With r2SCAN, we obtain for a Ga atom (bonded to 4 O; 3.88 Å from the defect) at an O vacancy holding two H (charge 0; as two H on metals; the missing O was bonded to 1 In and 2 Ga; nearest metals Ga at 2.0 Å, Ga at 2.2 Å, In at 2.3 Å, Ga at 2.8 Å and Ga at 3.5 Å) in a-InGaO (In:Ga = 1:2) (remark: such values missed their lab check; a learned potential made the glass) a NQCC C_Q for Ga-71 of 11.2 MHz and a quadrupolar asymmetry parameter η<sub>Q</sub> of 0.67.
With rev-vdW-DF2, we obtain for an ordered monolayer of the phosphonic acid C12H27O3P (R-PO(OH)2 → RPO3H* + H*, R = dodecyl, H* on a surface anion) on clean rutile GeO<sub>2</sub> (110) surface (remark: not checked against measurements; sensitive to the slab's thickness; a small difference, which magnifies errors; at one density or more, not every molecule is bonded to the surface; at one density or more, a proton has passed between the heads, so the equation gives their average form) a reaction energy per additional molecule as coverage goes from 3.74 to 4.20 nm⁻² (negative if favourable) of -1.5 eV.
Calculations on grain-boundary diffusion of Al along the (10-13)[1-210] symmetric tilt boundary of hcp Ru with r2SCAN (remark: this method missed its lab check) yield an Arrhenius activation energy for diffusion along [1-210], including any point-defect formation term of 3.02 eV, an Arrhenius activation energy for diffusion along [30-3-2], including any point-defect formation term of 4.66 eV, an activation energy difference relative to bulk diffusion, along the easiest direction of -1.74 eV and a lowest grain-boundary diffusion activation energy relative to bulk, including the segregation energy of -2.25 eV.
With r2SCAN, we obtain for an In atom (with a share of the trapped electrons; neighbours O at 2.15, 2.15, 2.23, 2.25 and 2.33 Å; nearest metal In at 3.07 Å; 2.63 Å from the defect) at interstitial H (charge -1; as a hydroxyl; nearest metals In at 2.6 Å, In at 2.6 Å, Ga at 2.8 Å, Ga at 2.9 Å and In at 2.9 Å) in amorphous In-Ga oxide (In:Ga = 2:1) (remark: a learned potential made the glass; it may ionize in a larger cell; metals trap two of the electrons, and in HSE06 such forms are almost never as stable as charge +1; includes a lasting rearrangement of the glass) a Δn<sub>s</sub> in the atomic sphere relative to the same atom without the defect of 0.06.
With harmonic transition-state theory on optB88-vdW//rev-vdW-DF2, we obtain for dissociation of adsorbed SiI<sub>2</sub>CH<sub>3</sub> into adsorbed CH<sub>3</sub> and SiI<sub>2</sub> on the (110) surface of tetragonal MoSi<sub>2</sub>, Mo/Si-terminated (remark: the same calculation in rev-vdW-DF2 missed its lab check on barriers) a base-10 logarithm of the forward reaction rate constant in s⁻¹ at 200 °C of -8.0, a base-10 logarithm of the forward reaction rate constant in s⁻¹ at 300 °C of -4.4, a base-10 logarithm of the forward reaction rate constant in s⁻¹ at 400 °C of -1.9 and a common logarithm of the rate constant of the back reaction in s⁻¹ per site, at 300 °C and unit coverages of 2.6.
With HSE06, we obtain for a Ni<sub>i</sub> center in cubic InAs (F-43m) (remark: this charge state isn't settled) a Ni–As nearest-neighbour bond length for charge +1 of 2.42 Å.
With HSE06, we obtain for an added F atom (bonded to 2 In at 2.10 to 2.24 Å with an angle of 111°; 0.9 Å into the amorphous InGaZnO4 from the interface) at an O vacancy with added 2 F (charge 0; at the interface) in a stack of a-SiO<sub>2</sub> on a-InGaZnO<sub>4</sub> (model 2) (remark: one small model of the interface) a ground-state intrinsic atomic orbital (IAO) charge on the fluorine atom of -0.55 e.
With PBEsol, we obtain for the band of the Si-H stretch of SiH bonded to two Ge and Si (one mode per cell) at the reacting site after the step SiH2* → SiH* + H* (bridging neighbouring atoms of two dimers in one row (Ge and Ge)) on otherwise clean Si(001)-2×1, with its top layer of Ge (2.4 nm² cell) (remark: the product may have lower forms) an average interatomic distance in the bonds that stretch of 1.530 Å.
With r²SCAN ΔSCF on r²SCAN+rVV10 geometries, we obtain for a C atom (in C2H5Zn; bonded to 3 H and C) of the adsorbed product of the step ZnEt2 → ZnEt* + Et* on bare Co(0001) (coverage 1.19 per nm²) (remark: not checked against measurements; the product may have lower forms; the hole is probably overscreened in this small cell; a charge-transfer final state, so the main line may lie higher) a C 1s core-level shift vs. C bonded to 3 H and C in gaseous DEZ (adsorbate-free surface work function added) of -0.80 eV and a final-state (screening) part of the C 1s shift (relative to C bonded to 3 H and C in gaseous ZnEt2, after adding the adsorbate-free surface's work function) of -1.64 eV.
Calculations on an O atom (of a hydroxyl; neighbours Ga at 1.89 Å (which has 4 O), Ga at 1.92 Å (4 O); H at 0.973 Å; 0.97 Å from the defect) at interstitial H (charge +1; as a hydroxyl; nearest metals Ga at 2.4 Å, Ga at 2.5 Å, Ga at 2.7 Å, Ga at 3.0 Å and Ga at 3.5 Å) in amorphous Ga2O3 with r2SCAN (remark: such values missed their lab check; a learned potential made the glass; includes a lasting rearrangement of the glass; the sign means little, as η is near 1) yield a C_Q(¹⁷O) of 7.28 MHz and a quadrupolar asymmetry parameter η<sub>Q</sub> of 0.86.
Calculations on a free-standing 2 nm thick (0001) film of Cu2Al3 (P-3m1) (20 atomic layers, both faces Al-terminated and cut 0.95 Å above the next Cu layer) with PBEsol on rescaled r²SCAN geometries (remark: run without spin, though it may be magnetic) yield a DOS at E<sub>F</sub> of 0.310 states/(eV atom).
With PBEsol on HSE06 geometries, we obtain for Mg on In's site next to Zn on In's site in bixbyite In2O3 (Ia-3) (charge -1, spin 1/2, on the In site with 6 O at a mean 2.18 Å and the In site with 6 O at a mean 2.19 Å, about C1 symmetry, nucleus: Zn with 5 O at 2.01 to 2.24 Å, part of the defect, 2.67 Å from the atom with the most spin) (remark: this charge is never the stable one; the isotropic part lacks core polarization) a ⁶⁷Zn Fermi contact parameter a of -12.5 MHz and an axial component (A∥ − A<sub>iso</sub>)/2 of the ⁶⁷Zn hyperfine tensor of 2.57 MHz.
With r²SCAN with a full core hole, we obtain for the O atom (of those within 4 Å) whose 1s level changes most at an O vacancy (charge +2) in a-InGaO (In:Ga = 1:1) (remark: such values missed their lab check; a learned potential made the glass; some sites aren't minima in HSE06; some sites include a lasting rearrangement of the glass) an O K-edge onset shift relative to the same atom without the defect, averaged over the 10 sites bonded to 2 In and 1 Ga of -0.17 eV, an O K-edge onset shift relative to the same atom without the defect, averaged over the 3 sites bonded to 2 In and 2 Ga of 0.19 eV, an O K-edge NEXAFS onset shift from the defect-free reference at the same atom, averaged over 3 sites with 3 In nearest neighbors of -0.39 eV, an O K-edge onset shift relative to the same atom without the defect, averaged over the 9 sites bonded to 3 In and 1 Ga of 0.13 eV, an O K-edge NEXAFS onset shift from the defect-free reference at the same atom, averaged over 3 sites with 4 In nearest neighbors of 0.17 eV and an O K-edge onset shift relative to the same atom without the defect, averaged over the 9 sites bonded to 1 In and 2 Ga of -0.03 eV.
With PBEsol ΔSCF on r²SCAN+rVV10 geometries, we obtain for a C atom (in C6H14N; bonded to H, N and 2 C; one of 2 alike) of the adsorbed product of the step SiH3* → SiH2* + H* (earlier: SiH3(NiPr2) dissociates at its bond to NiPr2) on TiN(100) (clean surface) (coverage 0.86 per nm²) (remark: not checked against measurements; the product may have lower forms; the hole is probably overscreened in this small cell) a core-level C 1s binding-energy shift (relative to C bonded to H, N and 2 C in gaseous SiH3(NiPr2), after adding the adsorbate-free surface's work function) of -2.31 eV.
Calculations on the S<sub>O</sub>–C<sub>Si</sub> center in alpha-quartz SiO<sub>2</sub> (charge -1, spin 1/2, about C1 symmetry, nucleus: O with 1 C at 1.36 Å and 1 Si at 1.62 Å, 1.36 Å from the atom with the most spin) with DD-PBE0 on HSE06 geometries (remark: a lower, rearranged state exists) yield an isotropic hyperfine parameter a for ¹⁷O of -13.3 MHz, an anisotropic part b of the ¹⁷O hyperfine interaction (A∥ = a<sub>iso</sub> + 2b) of -18.3 MHz, a ¹⁷O NQCC of -9.58 MHz and a spin density integrated over the atom's Voronoi cell of 0.092 electrons.
With HSE06 on r²SCAN geometries, we obtain for an In atom (bonded to 6 O; 3.72 Å from the defect) at interstitial H (charge -1; as a hydroxyl; nearest metals Zn at 2.6 Å, In at 2.8 Å, Ga at 2.8 Å, In at 2.8 Å and Zn at 2.9 Å) in amorphous mixed oxide of indium, gallium and zinc in the atomic proportions 3:1:2 (remark: such values missed their lab check, which had only other elements; a learned potential made the glass; it may ionize in a larger cell; metals trap two of the electrons, and in HSE06 such forms are almost never as stable as charge +1) a nuclear quadrupole interaction constant C_Q(¹¹⁵In) of 200 MHz.
Calculations on single Li adatom on a freestanding 1T-HfS<sub>2</sub> monolayer with HSE06 yield a thermodynamically stable charge state with the Fermi level at mid-gap of 1 e, a largest stable q (signed) of 1 e and a q<sub>min</sub> (stable charge states) of 0.00 e.
With ωB97M-V/SMD//B3LYP-D4, we obtain for the aqueous reaction HOCl + H16Si10 (SMILES [SiH2]1[SiH]2[SiH2][SiH]3[SiH2][SiH]1[SiH2][SiH]([SiH2]2)[SiH2]3) → HCl + H16OSi10 (SMILES O1[SiH2][SiH]2[SiH2][SiH]3[SiH2][SiH]1[SiH2][SiH]([SiH2]2)[SiH2]3) (undissociated molecules at 1 mol/L in pure water, no explicit solvent) (remark: checked against only a few measurements) a ΔG of reaction (25 °C) of -378.6 kJ/mol and a ΔE<sub>elec</sub> of reaction of -382.5 kJ/mol.
With r²SCAN on r²SCAN+rVV10 geometries, we obtain for a Ru atom (in a molecule with no bond to the surface; bonded to 10 C) of intact adsorbed (2,4-dimethylpentadienyl)(ethylcyclopentadienyl)ruthenium on hydroxylated α-Al<sub>2</sub>O<sub>3</sub>(0001) surface with 15.3 bridging OH groups per nm² (coverage 0.73 per nm²) a Bader effective charge of ruthenium in the ground state of 0.63 e, a Q<sub>Bader</sub> of Ru (final state, incl. core-hole charge) of 0.37 e and a Bader electron gain ΔN of the adsorbate in response to core ionization (overestimates the transferred charge) of 0.06.
With PBEsol, we obtain for cubic Rh (Fm-3m) (in tension along [211], other stresses relaxed) (remark: the same calculation in r2SCAN missed its lab check; in r2SCAN an instability sets in before the peak) an ideal strength in tension (first peak of the true stress vs. strain curve) of 31.9 GPa.
With LAK on r²SCAN geometries, we obtain for an H atom (neighbours Zn at 1.64 Å (which has 3 O), Zn at 1.75 Å (3 O); nearest O at 2.64 and 2.84 Å) at two interstitial H from a split H2 (charge 0; as one H on metal and a hydroxyl; the metals nearest to either H are Zn at 1.6 Å, Zn at 1.7 Å, In at 2.6 Å, Zn at 2.6 Å and In at 2.6 Å) in a-InZnO (In:Zn = 2:1) (remark: such values missed their lab check, which had only other elements; a learned potential made the glass) a ²H C_Q of 0.060 MHz and a quadrupolar asymmetry parameter η<sub>Q</sub> of 0.39.
With r²SCAN on HSE06 geometries, we obtain for the N<sub>O</sub>–N<sub>O</sub> center in monoclinic ZrO<sub>2</sub> (charge +3, spin 1/2, on the O site with 3 Zr at a mean 2.09 Å and the O site with 3 Zr at a mean 2.09 Å, about C1 symmetry, nucleus: Zr with 6 O at 2.04 to 2.26 Å and 1 N at 2.49 Å, 2.49 Å from the atom with the most spin) (remark: the isotropic part is numerically unsure by about 3 MHz; the isotropic part lacks core polarization; in a test radical the isotropic part was over 25% off the all-electron value) a ⁹¹Zr Fermi contact term A<sub>iso</sub> of -11.2 MHz.
With RPBE//rev-vdW-DF2, we obtain for SiBrCl<sub>2</sub>* dissociation to SiCl<sub>2</sub>* + Br* over Si-terminated HfSi(210) (lattice constants b < c < a) a transition-state energy relative to the adsorbed reactant of 0.05 eV.
With PBE0-D3(BJ) on r²SCAN+rVV10 geometries, we obtain for the reaction Si-N + CH3OH → Si-OCH3 + H-N of one molecule with one Si-N bond in amorphous SiBCN with 8% H (modelled as Si28B24N54C8H10) (at one 1.77 Å bond picked for a low transition state, with the attacked Si bonded to 3 N and 1 C, and the leaving N to 1 H, 1 B and 1 Si at angles of 108° and 146° to the bond) (remark: not checked against measurements; the glass is a bond-switching model; other bonds change too; this glass's gap and easiest reactions may be those of defects) a reactant complex energy with respect to the isolated molecule and the empty glass of -0.32 eV.
With RPBE//r²SCAN+rVV10, we obtain for the etch step (*Ge)2GeBr2 + HCl(g) → (*Ge)GeBr2Cl + *GeH (HCl breaking the Ge-Ge back bond; once the site has reacted with 1 Br2) on Ge(111), with one Br on each top Ge atom (1.25 nm² cell) (remark: not checked against measurements; an adsorbed atom starts beneath the surface; includes the strain of a crowded layer; other bonds change too; the path was followed in a higher electronic state) a reaction energy referenced to the separated reactants of -2.24 eV.
Calculations on a Ga atom (bonded to 4 O; 3.07 Å from the defect) at an O vacancy (charge 0; the missing O was bonded to 1 In, 1 Ga and 1 Zn; nearest metals Ga at 1.7 Å, Zn at 1.7 Å, In at 2.9 Å, Ga at 3.1 Å and Ga at 3.2 Å) in amorphous mixed oxide of indium, gallium and zinc in the atomic proportions 1:2:1 with HSE06 on r²SCAN geometries (remark: such values missed their lab check; a learned potential made the glass; includes a lasting rearrangement of the glass; the sign means little, as η is near 1) yield a NQCC C_Q for Ga-71 of 13.5 MHz.
With LAK on r²SCAN geometries, we obtain for an O atom (bonded to 3 In and 1 Zn at 2.01 to 2.24 Å) in amorphous In-Zn oxide (In:Zn = 5:1) (defect-free, quenched sample 5) (remark: such values missed their lab check; a learned potential made the glass) a C_Q(¹⁷O) of 2.86 MHz.
With PBE0-D3(BJ)/SMD//B3LYP-D4, we obtain for the bond-cleaving attack of HF, accompanied by H<sub>3</sub>PO<sub>4</sub>, on the Si–N bond of the Si3N4 cluster model Si(NH<sub>2</sub>)<sub>3</sub>-N(SiH<sub>3</sub>)<sub>2</sub> in water (3 further explicit waters, etchant at 1 mol/L, its parts already together, associative path) (remark: this method missed its lab check; probably overstates the barrier, as another protonated group would leave first; rough, as its top isn't a saddle; ωB97M-V's Si-N barriers are far below those from measured etch rates) a largest free energy barrier at 25 °C measured from the reactants or any preceding minimum of 112.7 kJ/mol and a log10 of the reaction rate per bond in 1/s from the Eyring equation at 25 °C with the preassociated etchant complex at 1 M of -7.0.
With r²SCAN+rVV10 with HSE06 band edges, we obtain for a P<sub>Se</sub> center in rhombohedral Bi<sub>2</sub>Se<sub>3</sub> (on the 6c site with 3 Bi neighbours at a mean 2.85 Å, in the growth that favours it most, with chemical potentials relative to the elements of 0 eV for P and -0.73 eV for Se) (remark: not checked against measurements) a formation energy at the VBM for charge state +4 of 0.82 eV, a formation energy at the VBM for charge state +3 of 0.92 eV, a formation energy at the VBM for charge state +2 of 1.30 eV, a formation energy at the VBM for charge state +1 of 1.06 eV, a formation energy at the VBM for charge state -1 of 1.22 eV and a formation energy with the Fermi level at midgap of 0.81 eV.
Calculations on the 8-formula-unit perovskite BaTiO<sub>3</sub> cell containing 1 Sc in place of Ti and 1 H on interstitial sites (lowest arrangement found, stress-free, space group P1, pseudocubic axes a ≤ b ≤ c) with r²SCAN+rVV10 (remark: not checked against measurements; the cell is polar, so this may be a frozen ferroelectric's response; includes local shifts around the defects) yield an ionic polarization P<sub>ion</sub> (nominal charges) of 17.1 μC/cm².
With r²SCAN molecular dynamics, we obtain for the recoil ejection of O from the surface of initially bare cubic TaN(100), then modified (added O: 1.3 per nm²) (kick along the outward normal to the O atom, which has 1 O-Ta bond to the surface and is outermost, 0.77 nm² cell at 0 K) (remark: not checked against measurements; from the kinematics of one elastic head-on hit from behind, so not a sputtering threshold) a binary-collision lower limit on the He ion energy needed for the threshold recoil of 14.1 eV, a binary-collision lower limit on the Ne ion energy needed for the threshold recoil of 9.14 eV, a binary-collision lower limit on the Ar ion energy needed for the threshold recoil of 11.0 eV, a binary-collision lower limit on the Kr ion energy needed for the threshold recoil of 16.7 eV, a binary-collision lower limit on the Xe ion energy needed for the threshold recoil of 23.3 eV and an incident e⁻ energy at the onset of ejection by direct momentum transfer of 62.0 keV.
Calculations on the reaction chd* → cyclo[CH2CHCHCHCHCH]* + H* on Ir(111) precovered with 2.5 Me-amd per nm² (1.61 nm² cell, Me-amd: N,N'-dimethylacetamidinate, chd: 1,3-cyclohexadiene) with harmonic transition-state theory on rev-vdW-DF2 (remark: this method missed its lab check on clean surfaces' barriers; any barrier to entering the layer is left out; may be too fast, as any rise to the separated fragments isn't counted) yield a common logarithm of the reaction probability per surface collision from the gas phase at 300 °C, layer blocking not included of 0.0.